First-principles data

According to HSE06, CN (Pnnm, orthorhombic) (+0.5% strain applied along the [010] axis) has a calculated lowest direct bandgap of 6.121 eV, an elastic strain energy of 0.239 meV per atom and a uniaxial stress (tension positive) of 2.518 GPa.